gaseous SiCl2(CO), name: carbonyldichlorosilicon
functional: G0W0@ωB97X-D3(BJ)//ωB97X-D3(BJ)
ionization energy of occupied level 7, counted from the highest, degenerate levels grouped: 15.1 eV
ionization energy of occupied level 8, counted from the highest, degenerate levels grouped: 17.0 eV
ionization energy of occupied level 9, counted from the highest, degenerate levels grouped: 17.6 eV